Crystal	Symmetry	Method	Remark	Magnetic moment per atom [μB/atom]	experimental value
Bi10Te3	R-3m	r2SCAN+rVV10	-	0.00	-
Nb4AlC2	Cmcm, no. 63	r2SCAN+rVV10	-	0.00	-
La3SnSi	I4/mcm	r2SCAN+rVV10	the magnetic order is undecided	0.11	-
Hf6C5O	C2/m, no. 12	r2SCAN meta-GGA	-	0.00	-
inverse spinel MgFe2O4	P4122, no. 91	r2SCAN+U	-	0.00	MgFe2O4 (spinel, Fd-3m): saturation moment per atom = 0.157 μB (extrapolated to 0 K)
K3OI	Pm-3m, no. 221	r2SCAN+rVV10	-	0.00	-
Ca7Pt24SnO48	Cmmm, no. 65	r2SCAN meta-GGA	-	0.00	-
MgCd7Be8O16	I-4, no. 82	r2SCANh	-	0.00	-